PBEsol with spin–orbit coupling gives Sc$_8$Te in P$\bar{6}$2m a plasma frequency of 2.3 eV, a ⟨v_F²⟩^(1/2) of 0.21 ×10⁶ m/s, a N(E$_F$) for both spins of 1.10 per eV per atom, a λ of 0.34, a λ$_{tr}$ of 0.47 and a phonon energy ħω where cumulative λ$_{tr}$(ω) reaches λ$_{tr}$/2 of 15 meV. DFT-r2SCAN gives PtZnTeO$_6$ in P$\bar{3}$1c an average frequency weighted by the Zn partial VDOS of 142 cm^-1, an average frequency weighted by the Pt partial VDOS of 207 cm^-1, an average frequency weighted by the Te partial VDOS of 253 cm^-1 and an average frequency weighted by the O partial VDOS of 490 cm^-1.